DFT results

Formula	Theory	Result
CoAsS(010) on a SrBi₂Ta₂O₉(100) substrate	r2SCAN+rVV10 with HSE06 band edges	valence band offset Ev(CoAsS) − Ev(SrBi₂Ta₂O₉) 2.01 eV; conduction band offset Ec(CoAsS) − Ec(SrBi₂Ta₂O₉) 0.0583 eV
P63mc BeO(11-20) on P42/mnm TiO2(100)	r2SCAN+rVV10 with HSE06 band edges	valence band offset Ev(BeO) − Ev(TiO₂) -0.500 eV; conduction band offset Ec(BeO) − Ec(TiO₂) 5.72 eV
InGa₃N₄(010) [wurtzite (11-20)] on a hexagonal GaN(11-20) substrate	r2SCAN+rVV10 with HSE06 band edges	valence band offset Ev(InGa₃N₄) − Ev(GaN) 0.265 eV; conduction band offset Ec(InGa₃N₄) − Ec(GaN) -0.747 eV
MnO₂(110) on a hexagonal MoS₂(0001) substrate	r2SCAN+rVV10 with HSE06 band edges	valence band offset Ev(MnO₂) − Ev(MoS₂) -1.05 eV; conduction band offset Ec(MnO₂) − Ec(MoS₂) -0.721 eV
F-43m AlSb(111)B on P63/mmc MoS2(0001)	r2SCAN+rVV10 with HSE06 band edges	valence band offset Ev(AlSb) − Ev(MoS₂) 1.10 eV; conduction band offset Ec(AlSb) − Ec(MoS₂) 1.21 eV
ZnSe(111)A on a SrUO₄(01-12) substrate	r2SCAN+rVV10 with HSE06 band edges	valence band offset Ev(ZnSe) − Ev(SrUO₄) 2.33 eV; conduction band offset Ec(ZnSe) − Ec(SrUO₄) 1.31 eV
R-3m Al4C3(0001) on Fd-3m Ge(100)	r2SCAN+rVV10 with HSE06 band edges	valence band offset Ev(Al₄C₃) − Ev(Ge) -1.35 eV; conduction band offset Ec(Al₄C₃) − Ec(Ge) 0.119 eV
MgF₂(110) on a MgH₂(110) substrate	r2SCAN+rVV10 with HSE06 band edges	valence band offset Ev(MgF₂) − Ev(MgH₂) -3.95 eV; conduction band offset Ec(MgF₂) − Ec(MgH₂) 0.801 eV
KCuO₂(010) on a cubic GeTe(100) substrate	r2SCAN+rVV10 with HSE06 band edges	valence band offset Ev(KCuO₂) − Ev(GeTe) -0.937 eV; conduction band offset Ec(KCuO₂) − Ec(GeTe) 1.72 eV
P-3m1 HfS2(0001) on F-43m AlSb(110)	r2SCAN+rVV10 with HSE06 band edges	valence band offset Ev(HfS₂) − Ev(AlSb) -1.46 eV; conduction band offset Ec(HfS₂) − Ec(AlSb) -1.16 eV
BaS(100) on a BaTiF₆(10-10) substrate	r2SCAN+rVV10 with HSE06 band edges	valence band offset Ev(BaS) − Ev(BaTiF₆) 5.32 eV; conduction band offset Ec(BaS) − Ec(BaTiF₆) 1.75 eV
NaInSe₂(10-14) on an InGaAs₂(100) [zincblende (110)] substrate	r2SCAN+rVV10 with HSE06 band edges	valence band offset Ev(NaInSe₂) − Ev(InGaAs₂) -1.49 eV; conduction band offset Ec(NaInSe₂) − Ec(InGaAs₂) -0.270 eV